crystal	space group	case	method	result
Co9 Nb1 Ta1 Ti1	Amm2, #38	-	GGA-PBE	longest distance from Ti to its first shell of neighbours 2.568 Å
Mo1 N2 Ti2 V1	Imm2, #44	+1% [010] uniaxial strain	r2SCAN meta-GGA	longest distance from Ti to its first shell of neighbours 2.148 Å; mean transverse strain -0.297 %
Al2 La3 O9 Ti1	Cmmm, #65	-	r2SCAN meta-GGA	longest distance from Ti to its first shell of neighbours 1.992 Å
Ba3 O7 Ti2	Fmm2, #42	(001) plane strained biaxially by -1%	GGA-PBEsol	longest distance from Ti to its first shell of neighbours 2.077 Å; strain normal to the (001) plane 0.604 %
Co5 Ru1 Ta1 Ti1	Pmm2, #25	(100) plane strained biaxially by -1%	r2SCAN meta-GGA	longest distance from Ti to its first shell of neighbours 2.592 Å; strain normal to the (100) plane 1.022 %
HfTi7N8	P2/m	-1.5% biaxial strain in the (100) plane	GGA-PBEsol	longest distance from Ti to its first shell of neighbours 2.177 Å; strain normal to the (100) plane 0.946 %
Cr2 N5 Ti3	C2/m, #12	(010) plane strained biaxially by +0.8%	GGA-PBEsol	longest distance from Ti to its first shell of neighbours 2.155 Å; strain normal to the (010) plane -0.377 %
Pd1 Pt1 Si4 Ti2	Pm, #6	(100) plane strained biaxially by -2.4%	GGA-PBE	longest distance from Ti to its first shell of neighbours 3.097 Å; strain normal to the (100) plane 4.664 %